Calculated properties

Crystal & Space group & System & Method & Formation enthalpy [eV] \\
\hline
ThPtAl & P31m, no. 157 & neutral V$_{Th}$ defect, 54 atoms per supercell, pure elements as reference & PET-OMat-S (machine-learned potential) & 3.09 \\